amorphous 2:1:3 indium-gallium-zinc oxide, In atom (bonded to 6 O; 2.67 Å from the defect) at interstitial H (charge +1; as a hydroxyl; nearest metals Zn at 2.4 Å, Ga at 2.4 Å, In at 2.4 Å, Zn at 2.6 Å and In at 2.7 Å)
functional: LAK on r2SCAN geometries
remark: such values missed their lab check, which had only other elements; a learned potential made the glass; includes a lasting rearrangement of the glass
¹¹⁵In quadrupolar coupling constant C_Q: 220 MHz

loss of one H atom from adsorbed CHCOH to the Al/Ru-terminated RuAl(110) surface, leaving CCOH* and H*
functional: rev-vdW-DF2
remark: not checked against measurements
ΔE_rxn (species adsorbed separately): 0.24 eV